{"compound": "C at the Σ7 (111) twist grain boundary in fcc Cu", "system": "interstitial solute, areal density 0.86 nm⁻²", "method": "r²SCAN", "remark": "the solute changed the boundary's structure", "nearest-neighbor C-Cu distance (shortest) [Å]": 1.94, "Bader partial charge on the C solute [e]": -0.97, "segregation-induced normal expansion of the grain boundary, relative to the undecorated boundary [Å]": 0.04}